First-principles data

We ran HSE06 on La on Si's site with added H near the interface of nitrided SiO2 on the polar faces of 4H-SiC (2.9 Å from interface 1 into the 4H-SiC, Si-face (0001) 4H-SiC in contact with nitrided SiO2) (remark: one site in one model) and found that its total spin magnetisation in charge state 0 is 0.00 μ_B.